DFT results

Crystal & Space group & Case & Functional & Remark & Result \\
\hline
Sn2CGe & Pmn21 & - & PET-OMAD-S (machine-learned potential) & - & lowest zone-center optical phonon frequency (negative if imaginary) 48.57 1/cm \\
LaLuAl2O6 & R32 & - & LAK & doubtful & hole effective mass (harmonic mean over directions) 0.995 mₑ \\
As1 P1 Zn3 & Cmme, no. 67 & at p = 8 GPa & optB88-vdW & - & density of states N(E) averaged over approximately E$_{F}$ ± 0.2 eV 0.163 states/eV per atom \\
ordered Hg$_{0.2}$Zn$_{0.8}$S & R3m, no. 160 & - & PBEsol & - & stiffness matrix element C13 47.99 GPa; stiffness matrix element C33 137.3 GPa; stiffness matrix element C44 25.93 GPa; polycrystalline Poisson's ratio ν (Hill average) 0.326; v$_{L}$ (polycrystal) 4.703 km s⁻¹; polycrystalline shear wave velocity 2.391 km s⁻¹ \\
Nb2 O8 Ti1 W1 & Cm, no. 8 & - & r²SCAN+SOC & - & density of states N(E) averaged over approximately E$_{F}$ ± 0.4 eV 0.325 states/eV per atom \\
Hf3 O4 Si1 & Imm2, no. 44 & - & PBEsol & - & density of states N(E) averaged over approximately E$_{F}$ ± 0.2 eV 0.395 states/eV per atom \\
O2 Rh1 & - & 2D form, in-plane strain: -1%, biaxial & PET-OMat-S (machine-learned potential) & without LO-TO splitting & highest Γ-point phonon frequency 514 1/cm \\
Cu2 Nb1 Ni1 & F$\bar{4}$3m, no. 216 & - & PBE & - & volumetric mass density 8.769 g/cm³; mean distance to the closest neighbouring atom 2.578 angstrom; lattice parameter a 5.954 angstrom; average distance from the Cu site to its 12 nearest neighbors 2.711 angstrom \\
Sc2S2Se & I-4m2 & - & PBEsol & - & computed minimum direct band gap 0.421 eV \\
Ga1 In1 La2 O6 & P4/mmm, no. 123 & - & LDA & - & computed minimum direct band gap 2.310 eV \\
ordered Ga$_{1.5}$Al$_{0.5}$O$_{3}$ & Cm, no. 8 & +1.5% [001] uniaxial strain & SevenNet-0 (machine-learned potential) & - & strain energy 1.511 meV per atom; uniaxial tensile stress (negative in compression) 3.067 GPa \\
Hf1 N2 W1 & Ama2, no. 40 & - & PBEsol & - & computed energy band gap 0.00 eV \\